Simulation summary

r2SCAN gives Ge3O4F4 (P2/m) a net spin moment of 0.0 μB/atom.
r2SCAN+D4 predicts that C4S4F6 (P-1) has a net spin moment of 0.0 μB/atom.
Experimentally, Fe3Al0.5Si0.5 (alloy) has a saturation moment per atom of 1.38 μB (10 K, spontaneous magnetisation, vibrating sample magnetometer). PBE gives AlFe6Si (P4/mmm) a net spin moment of 1.4 μB/atom.
r2SCAN+U+rVV10 predicts that manganese selenate (Pnma) has a net spin moment of 0.0 μB/atom.
r2SCAN predicts that Rh2EuSb (Cmcm) (remark: the magnetic order is undecided) has a net spin moment of 0.0 μB/atom.
r2SCAN gives Mo2Ni3P (P63/mmc) a net spin moment of 0.2 μB/atom.
r2SCAN gives barium hexachloroplatinate (R-3) a net spin moment of 0.0 μB/atom.
r2SCAN gives Be3PtMn2 (P6_3/mmc) a net spin moment of 0.0 μB/atom.
r2SCAN predicts that Fe3Co3SiP2 (P-62m) has a net spin moment of 0.9 μB/atom.
r2SCAN+rVV10 gives CuLiTe (F-43m) a net spin moment of 0.0 μB/atom.
r2SCAN gives PaRh3B (Pm-3m) a net spin moment of 0.2 μB/atom.
r2SCAN predicts that NASICON Na4V2P3O12 (remark: the magnetic order is undecided) has a net spin moment of 0.2 μB/atom.
r2SCAN predicts that lanthanum orthoantimonate (P2/c) has a net spin moment of 0.0 μB/atom.
r2SCAN gives Mg5CaN4 (P-3m1) a net spin moment of 0.0 μB/atom.
HSE06 predicts that potassium pyrosulfate (Imm2) has a net spin moment of 0.0 μB/atom.
PBE predicts that GaTi5 (P-6m2) has a net spin moment of 0.0 μB/atom.
r2SCAN predicts that Ta2BaCsS6 (C2) has a net spin moment of 0.0 μB/atom.
r2SCAN+rVV10 predicts that Cr4AgTl3O14 (C2/c) has a net spin moment of 0.0 μB/atom.
r2SCAN+U+rVV10 predicts that CrCo2Br6 (Pnn2) has a net spin moment of 0.0 μB/atom.
r2SCAN predicts that PdFe2K2O5 (Imma) has a net spin moment of 0.0 μB/atom.
r2SCAN predicts that Ni2Sc2GeTe (R3m) has a net spin moment of 0.0 μB/atom.
r2SCAN+U+rVV10 gives cobalt oxyfluoride (Pmmn) a net spin moment of 0.0 μB/atom.
r2SCAN+U gives manganese niobate (P-31m) a net spin moment of 0.0 μB/atom.
PBE predicts that PbNi2F6 (Fm-3m) has a net spin moment of 0.0 μB/atom.